B2GP-PLYP-D3(BJ)//ωB97X-D3(BJ) gives the gas-phase ion-pair formation e⁻ + LaH(OMe)2 → LaH(OMe)⁺ + OCH3⁻ + e⁻ (remark: not checked against measurements) a reaction threshold energy from thermochemistry at 0 K of 8.45 eV. optB88-vdW//rev-vdW-DF2 predicts that CH2OH/NiSi2(111) (Si-terminated) (remark: the same calculation in rev-vdW-DF2 missed its lab check) has a formation energy referenced to gas-phase CH4, H2O and H2 of 0.76 eV. transition-state theory on HSE06-D3(BJ)//r2SCAN+rVV10 gives the ligand transfer O* + NbF5 → O-NbF4* + F*, which hands F to a top Zr atom (originally bonded to 6 O) on bare m-ZrO2(-111) surface (1.33 nm² cell) (remark: not checked against measurements; a higher saddle may lie on the way) a log10(k/s⁻¹) from the adsorbed state at 150 °C of 7.4, a log10(k/s⁻¹) from the adsorbed state at 250 °C of 8.4 and a log10(k/s⁻¹) from the adsorbed state at 350 °C of 9.0. ωB97M-V//ωB97X-D3(BJ) gives the gas-phase dissociation ScH(NHMe)2 → Sc(NHMe)2 + H (remark: not checked against measurements) a D_0 of 3.24 eV. LC-ωPBE-D3(BJ)/SMD//B3LYP-D4 predicts that the aqueous cleavage of the Si-Ge bond of Si(SiH3)2(OH)-GeH3 (a cluster model of SiGe) by F⁻ (3 further explicit waters, etchant at 1 mol/L, associative path) (remark: this method missed its lab check; the change with temperature is unreliable; rough, as its top isn't a saddle; a lower path may exist; ωB97M-V's barriers for Ge and SiGe are far above those from measured etch rates) has a log10 of the reaction rate per bond in 1/s from the Eyring equation at 80 °C with 1 M etchant of -1.5. LAK on r2SCAN geometries predicts that a Zn atom (bonded to 4 O; 2.43 Å from the defect) at interstitial H (charge +1; as a hydroxyl; nearest metals Zn at 2.4 Å, In at 2.5 Å, In at 2.6 Å, In at 2.7 Å and In at 2.7 Å) in amorphous phase of In-Ga-Zn-O with 4:1:1 cation stoichiometry (remark: such values missed their lab check; a learned potential made the glass) has a C_Q (e²qQ/h) of ⁶⁷Zn of -17.9 MHz. r2SCAN+rVV10//rev-vdW-DF2 gives Hf3Al2 (space group No. 136) (remark: not checked against measurements) a harmonic ΔG of formation at 200 °C of -0.368 eV atom⁻¹, a harmonic ΔG of formation at 300 °C of -0.366 eV atom⁻¹ and a harmonic ΔG of formation at 400 °C of -0.364 eV atom⁻¹. r2SCAN+rVV10 predicts that the reaction N-H* + GaMe3 → N-GaMe2* + CH4 (first ligand exchange) on dimerized silicon (100)-(2×1) whose dimers each carry one hydrogen atom and one NH2 group, the latter always on the same side of the row (1.18 nm² cell) (remark: this method missed its lab check on barriers) has an activation energy E_a measured from the adsorbed state of 1.28 eV, a transition-state energy relative to the separated reactants of 0.25 eV, a reverse energy barrier from the product state before desorption of 1.89 eV and an effective activation barrier E_eff (maximum height of any state above any preceding state, desorption included) of 1.28 eV.